First-principles data

When gamma′-trinickel aluminide (space group Pm-3m, no. 221) is calculated with GGA-PBEsol, the magnetic moment is 0.2 μB/atom. As measured, it has a saturation moment per atom of 0.0575 μB (L12).